Simulation summary

[revPBE] ZrVP in Pnma, (100) surface, 13.1 Å film (remark: doubtful: it includes the strain energy of another functional's geometry): surface energy per unit area = 2.27 J/m²
[DFT-r2SCAN] ferroelectric LiNbO3 in R3c, (11-20) surface, 7.6 Å film (remark: doubtful: it includes the strain energy of another functional's geometry): surface energy per unit area = 1.30 J/m²
[PBE+D4] beta-Ga₂O₃, (100) facet, 12.1 Å slab (remark: doubtful: it includes the strain energy of another functional's geometry): surface energy per unit area = 0.87 J/m²
[PET-OMat-S (machine-learned potential)] In2AlP2Sb in Imm2, (100) surface, 8.4 Å film: surface energy per unit area = 0.49 J/m²
[DFT-PBEsol] Cu₂O in Pn-3m, (111) facet, 4.9 Å slab: surface energy per unit area = 0.91 J/m²
[DFT-PBEsol] HfZrO₄ in Pc, (010) facet, 10.1 Å slab: surface energy per unit area = 1.88 J/m²
[DFT-r2SCAN] Fe2P-type Pt₂Ge, (10-10) facet, 5.9 Å slab (remark: doubtful: it includes the strain energy of another functional's geometry): surface energy per unit area = 1.49 J/m²
[EAM (force field)] NiAgAl₂ in R-3m, (11-20) facet, 8.4 Å slab: surface energy per unit area = 1.20 J/m²
[PET-MAD-S 1.6 (machine-learned potential)] β-Nb₂N, (11-20) facet, 5.2 Å slab: surface energy per unit area = 2.93 J/m²
[DFT-PBEsol] alpha-quartz GeO₂ in P3₂21, (0001) facet, 5.6 Å slab (remark: doubtful: it includes the strain energy of another functional's geometry): surface energy per unit area = 1.82 J/m²
[DFT-PBEsol] Cd5S2Se2Te in I-4m2, (100) surface, 8.6 Å film: surface energy per unit area = 0.33 J/m²
[DFT-PBE] Pb2SSe in R-3m, (11-20) surface, 4.3 Å film: surface energy per unit area = 0.18 J/m²
[PET-MAD-S 1.6+D3(BJ) (machine-learned potential)] ZnSiN₂ in P3m1, (11-20) facet, 9.1 Å slab: surface energy per unit area = 1.43 J/m²
[SevenNet-0 (machine-learned potential)] TiAu₄ in I4/m, (110) facet, 4.6 Å slab: surface energy per unit area = 0.67 J/m²
[DFT (LDA)] rock-salt CaO in Fm-3m, (110) surface, 13.3 Å film: surface energy per unit area = 1.78 J/m² [experiment: CaO (Fm-3m): mean surface energy = 1.31 J/m² (296 K, total surface energy, heat of solution)]
[DFT-PBE] tetragonal MgF₂, (101) facet, 10.3 Å slab: surface energy per unit area = 0.71 J/m²